crystal, space group, case, theory, remark, result, experiment
a-InGaZnO4 model prepared by cooling at 3 K/ps, -, "In atom (neighbours O at 2.05, 2.12, 2.18, 2.19 and 2.22 Å; nearest metal Zn at 3.06 Å; 4.6 Å from the defect) at an O vacancy holding one H (charge 0; as H on metal; the missing O was bonded to 3 In; nearest metals In at 2.1 Å, In at 2.1 Å, In at 2.2 Å, Zn at 2.9 Å and Ga at 3.5 Å)", r2SCAN meta-GGA, a learned potential made the glass; it may ionize in a larger cell; this form is never the stable one in HSE06, net s spin on the atom (in its PAW sphere) 0.006 electrons; net p spin on the atom (in its PAW sphere) 0.004 electrons; net d spin on the atom (in its PAW sphere) 0.001 electrons, -
sandwich of non-crystalline Al2O3 between tungsten (110) slabs enriched in oxygen by 6.2 atoms per nm², -, W atom (bonded to 13 W at 2.71 to 3.23 Å and 1 Al at 2.73 Å; bonded to the added Al; 2.2 Å into the electrode from the electrode's outer plane) at Al on W's site (in the electrode's outer plane) in a stack, r2SCAN meta-GGA, "one small model of the interface; the stack has a lower, rebuilt form; includes a wider rearrangement of the stack", Bader charge of W (ground state) -0.26 e, -
"GaN (11-20) surface, otherwise clean", -, "reaction NH3(g) + H* → NH2* + H2(g) (exchange with a surface group; the molecule's H atom bonds to the surface group's H atom, and the rest of the molecule stays on the surface) at a surface Ga atom, 1.14 nm² supercell", ωB97M-V//r²SCAN+rVV10, not checked against measurements; a higher saddle may lie on the way; the barrier may be largely the molecule's release from another site; the saddle covers only a later part of the step, "activation barrier (from the adsorbed state) 1.80 eV; transition-state energy (relative to the separated reactants) -0.09 eV; reverse barrier (from the adsorbed products) 0.13 eV; overall barrier (largest rise from any state to a later one, desorption included) 1.80 eV", -
one extra Cu atom in porous carbon-doped silicon oxide (SiCOH) with two methyl groups for each three Si, -, "ground-state site in each structural model, averaged over models", r²SCAN+rVV10 on r²SCAN geometries, not checked against measurements; the glass is a bond-switching model, transition level above valence band (+1/-1) 4.11 eV, -
monoclinic Ga2O3, -, "O_i–O_i center, charge +1, spin 1/2, about C1 symmetry, nucleus: Ga with 4 O at 1.79 to 2.03 Å, 2.41 Å from the atom with the most spin", PBEsol on HSE06 geometries, this charge is never the stable one; the isotropic part lacks core polarization, isotropic ⁶⁹Ga hyperfine coupling a -9.07 MHz; axial ⁶⁹Ga hyperfine coupling b (A∥ = a + 2b) 1.22 MHz, -
"SiH(NMe2)3 adsorbed on bare cubic TaN(100), distorted", -, "molecular adsorption, coverage 0.65 nm⁻²", rev-vdW-DF2, "the same calculation in r2SCAN+rVV10 missed its lab check; the thin slab distorts; the surface is metastable, as it has a lower form", adsorption energy (negative if bound) -2.09 eV, -
amorphous TiO2 with 4.1 OH/nm², -, "reaction MoCp2H2 → MoH(C5H5)2* + H* (MoCp2H2 = bis(cyclopentadienyl)dihydridomolybdenum), surface cell area 1.46 nm²", r²SCAN+rVV10, one patch of a glass that a learned potential made, Mo-O distance at the transition state (a bond that the reaction forms) 2.50 Å; H-Ti distance at the transition state (a bond that the reaction forms) 1.73 Å; Mo-H distance at the transition state (a bond that the reaction breaks) 2.50 Å; lower bound on the transition state's imaginary frequency 202 cm-1, -
unsupported (101) nanosheet comprising 8 cationic layers of orthorhombic Pca21-Hf0.5Zr0.5O2, -, "polar c axis, alternating Hf and Zr planes, 1×2 supercell, 1 OH⁻ adsorbed on the positive surface and 1 H⁺ on the negative surface per 74 Å² cell", r²SCAN+rVV10, not checked against measurements, spacing between cation layers 1 and 2 (counted from the polarization's positive face) 1.525 Å; spacing between cation layers 2 and 3 (counted from the polarization's positive face) 1.950 Å; spacing between cation layers 3 and 4 (counted from the polarization's positive face) 1.811 Å; spacing between cation layers 4 and 5 (counted from the polarization's positive face) 1.829 Å; spacing between cation layers 5 and 6 (counted from the polarization's positive face) 1.806 Å; spacing between cation layers 6 and 7 (counted from the polarization's positive face) 1.931 Å, -
Hacac adsorbed on Al/Sc-terminated Al3Sc(111), -, Hacac: acetylacetone (enol), RPBE//rev-vdW-DF2, the same calculation in rev-vdW-DF2 missed its lab check, "adsorption energy (negative if bound) -0.17 eV; formation energy (against CH4(g), H2O(g) and H2(g)) 5.94 eV", -
In-Zn-O in the amorphous phase (In:Zn at. ratio 1:3), -, "H atom (neighbours Zn at 1.78 Å (which has 3 O), In at 1.90 Å (4 O); nearest O at 2.74 and 2.75 Å) at an O vacancy holding one H (charge +1; as H on metal; the missing O was bonded to 1 In and 3 Zn; nearest metals In at 1.9 Å, Zn at 2.0 Å, Zn at 2.0 Å, Zn at 2.3 Å and Zn at 3.4 Å)", r2SCAN meta-GGA, "such values missed their lab check, which had only other elements; a learned potential made the glass; includes a lasting rearrangement of the glass", quadrupole coupling C_Q of ²H 0.057 MHz; field-gradient asymmetry η 0.20, -
ferroelectric o-phase (Pca21) Hf0.5Zr0.5O2 (001) layer between two grounded O-terminated IrO2 (100) contacts, -, "8 cation planes thick, ordered alloy, rutile IrO2 strained to fit the film, abrupt single-domain model, polarization counted from cubic fluorite, polarized from bottom to top, with one O vacancy in the outermost layer at the bottom interface, one per 79 Å², neutral cell", r²SCAN+rVV10, not checked against measurements; includes a change in the film far from the defect; the film became distorted at an interface, "vacancy formation energy (relative to O2 at 0 K, uncorrected) 2.28 eV", -
"CF2 adsorbed on Si0.5Ge0.5(100)-(2×1), with one H on each dimer atom", -, "coverage 0.82 per nm², intact", ωB97M-V//r²SCAN+rVV10, "not checked against measurements; one random arrangement of the alloy; at best metastable, as a reacted form is lower in r2SCAN+rVV10", adsorption energy (negative if bound) -0.21 eV, -
AlN, -, "S_N defect, charge state +1, free-carrier scattering neglected, defect concentration 1 × 10²⁰ cm⁻³, directionally averaged", PBEsol (partly with r²SCAN force constants) + T-matrix and Boltzmann transport, the same calculation in r2SCAN missed its lab check on dopants that give free carriers; the defect's scattering is probably a little low, reduction of the lattice thermal conductivity at 300 K 45 %; added thermal resistivity at 300 K 2.6 m K/kW, -
2×1-reconstructed Si(100) slab with both atoms of every dimer singly Cl-terminated, -, "surface Si atom (bonded to Cl and 2 Si, and to N of the adsorbate; 1.5 Å below the adsorbate-free surface's top heavy atom) beside reacted NF3 (split into N (on Si) and 3 × F (on Si)), coverage = 0.85/nm2", HSE06 ΔSCF on r²SCAN+rVV10 geometries, other products may be lower, "core-level Si 2p3/2 binding energy (from the vacuum level of the adsorbate-free surface, calibrated to one measured line) 105.88 eV; core-level Si 2p3/2 binding-energy shift (relative to the substrate's own line) 0.81 eV", -
HfO2, "P2_1/c, No. 14", "baddeleyite phase, a < b < c, β = 100°, uniaxial compression along [100], all other stress components relaxed", RPBE, -, true compressive stress (at 0.8% compressive strain) 1.87 GPa; true compressive stress (at 2% compressive strain) 4.59 GPa; true compressive stress (at 4% compressive strain) 8.81 GPa; true compressive stress (at 6% compressive strain) 12.4 GPa; true compressive stress (at 8% compressive strain) 15.4 GPa; true compressive stress (at 10% compressive strain) 17.3 GPa, -
gas-phase dipolar dissociation e⁻ + Ag(N2) → N2⁺ + Ag⁻ + e⁻, -, -, B2GP-PLYP-D3(BJ)//ωB97X-D3(BJ), not checked against measurements, thermochemical threshold energy at 0 K 14.43 eV, -
Ta, Im-3m, "under a constant hydrostatic tension of 2 GPa, in tension along [111], other stresses relaxed, stress and strain counted from the hydrostatic state", DFT (PBEsol), -, true tensile stress (at 10% tensile strain) 11.8 GPa; true tensile stress (at 12.5% tensile strain) 14.0 GPa; true tensile stress (at 15% tensile strain) 16.6 GPa; true tensile stress (at 17.5% tensile strain) 19.1 GPa, -
AlMe3 adsorbed on bare hexagonal La2O3(0001), -, "molecular adsorption, coverage 0.83 nm⁻²", ωB97M-V//r²SCAN+rVV10, not checked against measurements, adsorption energy (against half a free Al2Me6 molecule) -2.08 eV, -
Si-Si bond oxidation in an aqueous medium with ClO⁻ as the oxidant (silicon represented by a Si(OH)3-SiH3 cluster), -, "+3 explicit H2O, 1 M etchant, 1-step oxidation", ωB97M-V/C-PCM//B3LYP-D4, this method missed its lab check; the change with temperature is unreliable, "log10 of the Eyring rate per bond in s⁻¹ (80 °C, 1 mol/L of etchant) 6.1", -
"antipolar orthorhombic (Pbca) ZrO2 with Ce on 12.5% of the cation sites, with the dopants filling adjacent cation planes in turn, normal to the polar phase's a axis", -, "no applied stress or strain, modeled with a Zr28Ce4O64 cell", DFT (PBEsol), not checked against measurements, energy relative to the polar Pca21 phase -6.0 meV per formula unit, -
bare Mo(110) surface, -, "reaction MoO2(acac)2 → C10H13MoO6* + H* (by C-H scission; MoO2(acac)2 = bis(acetylacetonato)dioxomolybdenum) at a full inhibitor layer of acetic acid (bound by AcOH → C2H3O* + O* + ½ H2; 3.9 per nm²), less one molecule per cell,, supercell area 1.54 nm², p_gas = 10 Pa", transition-state theory on r²SCAN+rVV10, not checked against measurements; with estimated vibrations, Arrhenius activation energy of the reaction from the adsorbed state (250 °C) 1.16 eV; log10 of the prefactor of the reaction from the adsorbed state in s⁻¹ (250 °C) 13.1; log10 of the rate constant of the reaction from the adsorbed state in s⁻¹ (250 °C) 1.9; log10 of the reaction probability per collision (250 °C) 0.0, -
the gas-phase dissociation RuBr2(CO)3 → RuBr(CO)3 + Br, -, -, ωB97M-V//ωB97X-D3(BJ), not checked against measurements, bond dissociation energy at 0 K 2.31 eV, -
NTi, "Fm-3m, No. 225", "(553)-oriented surface, unreconstructed stepped surface with N-terminated (111) terraces, edge termination favoured by PBEsol at midpoint chemical potentials, minimum coordination number 3 (on N), N-deficient by 0.67 atoms per period vs. bulk and terraces", LDA on rescaled PBEsol geometries, not checked against measurements, work function 5.6 eV, NTi (Fm-3m): work function 3.74 eV
pair of neutral P and Au atoms in vacuum, -, "lowest electronic state obtained, classical binary collision, repulsive part of the potential only, energy in the centre-of-mass frame", scalar-relativistic PBE0, not checked against measurements, momentum-transfer cross section (at 100 eV) 4.03 Å²; momentum-transfer cross section (at 300 eV) 2.57 Å²; momentum-transfer cross section (at 1000 eV) 1.37 Å²; momentum-transfer cross section (at 3000 eV) 0.696 Å², -